Simulation summary

With transition-state theory on ωB97M-V//r2SCAN+rVV10, we obtain for bis(ethylcyclopentadienyl)ruthenium adsorbed on a full inhibitor layer of (dimethylamino)trimethylsilane (bound by SiMe3(NMe2) + H* → SiC3H9* + C2H7N; 3.1 per nm²) on hydroxylated monoclinic HfO2(-111), with 2.3 terminal OH and 2.3 bridging OH per nm² (1.31 nm² cell, gas at 10 Pa) (remark: not checked against measurements; crowded by its periodic images; with estimated vibrations) a log10 of the equilibrium fractional coverage by the intact molecule, ignoring reactions (250 °C) of -7.8.
With transition-state theory on r2SCAN+rVV10, we obtain for the reaction C4H10N* → C4H8 + NH2* at a full inhibitor layer of butylamine (bound by BuNH2 → C4H10N* + ½ H2; 5.6 per nm²) on bare TiN(100) (1.78 nm² cell) (remark: this method missed its lab check on layers' densities and losses; with estimated vibrations) a log10 of the net rate per site in s⁻¹, ignoring competing reactions (150 °C) of -16.2, a log10 of the net rate per site in s⁻¹, ignoring competing reactions (250 °C) of -10.7, a log10 of the net rate per site in s⁻¹, ignoring competing reactions (350 °C) of -6.9 and a log10 of the net rate per site in s⁻¹, ignoring competing reactions (450 °C) of -4.2.
Calculations on the reaction O-H* + Mo(MeCp)(CO)2(NO) → O-Mo(CO)2(NO)* + MeCpH (Mo(MeCp)(CO)2(NO) = dicarbonyl(methylcyclopentadienyl)(nitrosyl)molybdenum) at a full inhibitor layer of (dimethylamino)trimethylsilane (bound by SiMe3(NMe2) + H* → SiC3H9* + C2H7N; 2.8 per nm²), less one molecule per cell, on amorphous SiO2 with 4.1 OH per nm² (1.45 nm² cell) with optB88-vdW//r2SCAN+rVV10 (remark: not checked against measurements; includes a rearrangement of the surface; one patch of a glass that a learned potential made; the slab has a lower form) yield a reaction energy (from the separated reactants to the adsorbed products) of -0.20 eV.